With DFT-r2SCAN, we obtain for the recoil ejection of N from the surface of substrate-free single-layer h-BN (velocity given to the outermost N atom at 25° from the outward normal, random unshadowed azimuth, N-B bonds to the surface: 3, 4.06 nm² cell, T = 0 K) a mean length of its N-B bonds to the surface (before the kick) of 1.44 Å, a Bader charge of the kicked N (before the kick) of -2.22 e and a mean Bader charge of the B bonded to it (before the kick) of 2.22 e.